DFT results

Q: What does r²SCAN give for YbCu$_2$Ge$_2$ in I4/mmm (remark: metallic, and in good metals electrons carry most of the heat)?
A: The bulk/shear modulus ratio is 1.96, the longitudinal sound velocity is 4.30 km s⁻¹, the transverse elastic wave velocity v$_t$ is 2.37 km s⁻¹, the mean sound velocity v$_m$ is 2.64 km s⁻¹, the Θ$_D$ is 307 K and the minimum lattice contribution to the thermal conductivity is 0.77 W/mK.

Task: estimate the r²SCAN result for Y4Pt5Zn in C2/m (remark: metallic, and in good metals electrons carry most of the heat).
Answer: bulk/shear modulus ratio 3.24, longitudinal sound velocity 3.88 km s⁻¹, transverse elastic wave velocity v$_t$ 1.82 km s⁻¹, mean sound velocity v$_m$ 2.04 km s⁻¹, Θ$_D$ 223 K and minimum lattice contribution to the thermal conductivity 0.56 W/mK

Task: estimate the r2SCAN+U result for BiNiTaO$_6$ in P4$_2$nm.
Answer: bulk/shear modulus ratio 2.22, longitudinal sound velocity 5.80 km s⁻¹, transverse elastic wave velocity v$_t$ 3.08 km s⁻¹, mean sound velocity v$_m$ 3.44 km s⁻¹, Θ$_D$ 448 K and minimum lattice contribution to the thermal conductivity 1.3 W/mK

Task: estimate the r²SCAN result for Ti$_6$CS$_2$ in C2/m (remark: metallic, and in good metals electrons carry most of the heat).
Answer: bulk/shear modulus ratio 1.79, longitudinal sound velocity 7.58 km s⁻¹, transverse elastic wave velocity v$_t$ 4.29 km s⁻¹, mean sound velocity v$_m$ 4.77 km s⁻¹, Θ$_D$ 592 K and minimum lattice contribution to the thermal conductivity 1.6 W/mK

Q: What does r²SCAN give for CuBS$_2$ in P2$_1$?
A: The bulk/shear modulus ratio is 2.14, the longitudinal sound velocity is 5.38 km s⁻¹, the transverse elastic wave velocity v$_t$ is 2.88 km s⁻¹, the mean sound velocity v$_m$ is 3.22 km s⁻¹, the Θ$_D$ is 382 K and the minimum lattice contribution to the thermal conductivity is 0.99 W/mK.

Task: estimate the r2SCAN+U result for Gd2Ni2O5 in P4/mmm.
Answer: bulk/shear modulus ratio 2.59, longitudinal sound velocity 5.26 km s⁻¹, transverse elastic wave velocity v$_t$ 2.66 km s⁻¹, mean sound velocity v$_m$ 2.98 km s⁻¹, Θ$_D$ 392 K and minimum lattice contribution to the thermal conductivity 1.2 W/mK

Task: estimate the r²SCAN result for GdZnGe in P63/mmc (remark: metallic, and in good metals electrons carry most of the heat).
Answer: bulk/shear modulus ratio 1.37, longitudinal sound velocity 4.54 km s⁻¹, transverse elastic wave velocity v$_t$ 2.76 km s⁻¹, mean sound velocity v$_m$ 3.05 km s⁻¹, Θ$_D$ 331 K and minimum lattice contribution to the thermal conductivity 0.74 W/mK

Q: What does r²SCAN give for La$_2$YGa$_4$ in Immm (remark: metallic, and in good metals electrons carry most of the heat)?
A: The bulk/shear modulus ratio is 1.58, the longitudinal sound velocity is 4.14 km s⁻¹, the transverse elastic wave velocity v$_t$ is 2.42 km s⁻¹, the mean sound velocity v$_m$ is 2.69 km s⁻¹, the Θ$_D$ is 273 K and the minimum lattice contribution to the thermal conductivity is 0.58 W/mK.